Computed values

r2SCAN+rVV10 run on rearranged form of amorphous SiO2 with F, after adsorbing 2.8 HF per nm², removal of one surface atom as H2O(g), 1.45 nm² cell (remark: not checked against measurements; a rebuilt layer, which a real surface needn't reach; an upper bound; one patch of a glass that a learned potential made) finished: energy of removal at the most favourable site found, using surface ligands where any are needed = 0.55 eV
HSE06//r2SCAN+rVV10 run on rearranged form of amorphous Si3N4 with F and NH, after replacing 0.9 N per nm² by 3 F each, removal of one surface atom as SiF4(g), 1.16 nm² cell (remark: not checked against measurements; an upper bound; one patch of a glass that a learned potential made) finished: energy of removal at the most favourable site found, using surface ligands where any are needed = 5.27 eV